Calculated properties

HSE06 gives pyrophanite (MnTiO3) (#148) a computed E_g (direct) of 3.459 eV and a largest atomic spin magnetic moment of 4.533 μB. In experiments on it, the ordered moment is 4.55 μB (I, for Mn, neutron diffraction).